Task: estimate the DFT-r2SCAN result for TlScMo2O8 (space group P-3m1, trigonal).
Answer: average atomic basin volume of thallium from Bader analysis 28.8 Å3, average atomic basin volume of scandium from Bader analysis 8.4 Å3, average atomic basin volume of molybdenum from Bader analysis 11.5 Å3 and average atomic basin volume of oxygen from Bader analysis 18.4 Å3

Q: What does DFT-r2SCAN give for EuAm3V4O16 (space group P-4m2, tetragonal)?
A: The average atomic basin volume of europium from Bader analysis is 15.1 Å3, the average atomic basin volume of americium from Bader analysis is 16.6 Å3, the average atomic basin volume of vanadium from Bader analysis is 7.5 Å3 and the average atomic basin volume of oxygen from Bader analysis is 15.3 Å3.

Task: estimate the DFT-r2SCAN result for Mg6ZnBi (space group Amm2, orthorhombic).
Answer: average atomic basin volume of magnesium from Bader analysis 11.3 Å3, average atomic basin volume of zinc from Bader analysis 37.2 Å3 and average atomic basin volume of bismuth from Bader analysis 49.6 Å3

Q: What does r2SCAN+U give for strontium molybdate(IV) (space group P-1, triclinic)?
A: The average atomic basin volume of strontium from Bader analysis is 15.9 Å3, the average atomic basin volume of molybdenum from Bader analysis is 10.2 Å3 and the average atomic basin volume of oxygen from Bader analysis is 12.7 Å3.

Q: What does r2SCAN+rVV10 give for Cs2AmBr6 (space group P-3m1, trigonal)?
A: The average atomic basin volume of cesium from Bader analysis is 38.1 Å3, the average atomic basin volume of americium from Bader analysis is 18.9 Å3 and the average atomic basin volume of bromine from Bader analysis is 38.3 Å3.

Task: estimate the r2SCAN+rVV10 result for C6H6Cl2HgN2O (space group P-1, triclinic).
Answer: average atomic basin volume of mercury from Bader analysis 20.5 Å3, average atomic basin volume of carbon from Bader analysis 10.1 Å3, average atomic basin volume of oxygen from Bader analysis 16.5 Å3, average atomic basin volume of nitrogen from Bader analysis 12.5 Å3, average atomic basin volume of hydrogen from Bader analysis 5.2 Å3 and average atomic basin volume of chlorine from Bader analysis 30.2 Å3

Task: estimate the DFT-r2SCAN result for LaRhHg (space group Cmcm, orthorhombic).
Answer: average atomic basin volume of lanthanum from Bader analysis 21.5 Å3, average atomic basin volume of rhodium from Bader analysis 22.1 Å3 and average atomic basin volume of mercury from Bader analysis 27.1 Å3

Q: What does r2SCAN+rVV10 give for K2AtBr (space group R-3m, rhombohedral)?
A: The average atomic basin volume of potassium from Bader analysis is 22.8 Å3, the average atomic basin volume of astatine from Bader analysis is 65.3 Å3 and the average atomic basin volume of bromine from Bader analysis is 50.0 Å3.

Q: What does DFT-r2SCAN give for Ba3RhIn2 (space group C2/c, monoclinic)?
A: The average atomic basin volume of barium from Bader analysis is 34.8 Å3, the average atomic basin volume of rhodium from Bader analysis is 35.2 Å3 and the average atomic basin volume of indium from Bader analysis is 44.9 Å3.

Q: What does DFT-r2SCAN give for EuIr4B4 (space group P4_2/n, tetragonal)?
A: The average atomic basin volume of europium from Bader analysis is 17.3 Å3, the average atomic basin volume of iridium from Bader analysis is 17.5 Å3 and the average atomic basin volume of boron from Bader analysis is 7.2 Å3.

Task: estimate the DFT-r2SCAN result for CaSc5Pd6 (space group Cmmm, orthorhombic).
Answer: average atomic basin volume of calcium from Bader analysis 12.6 Å3, average atomic basin volume of scandium from Bader analysis 11.1 Å3 and average atomic basin volume of palladium from Bader analysis 25.4 Å3

Q: What does DFT-r2SCAN give for Fe2RhSi (space group P4mm, tetragonal)?
A: The average atomic basin volume of iron from Bader analysis is 10.8 Å3, the average atomic basin volume of rhodium from Bader analysis is 15.8 Å3 and the average atomic basin volume of silicon from Bader analysis is 10.5 Å3.